{"compound": "Li3TlTiSe4", "space_group": "P-43m", "method": "r2SCAN+rVV10", "theoretical energy gap [eV]": 2.5}
{"compound": "trigonal NiCoSe2", "space_group": "P-3m1", "method": "PBE", "density [g/cm^3]": 7.58, "formation energy with respect to competing phases [meV per atom]": 123, "cohesive energy E_c [eV/atom]": 3.94, "electronic DOS g(E_F) [per eV per atom]": 0.94}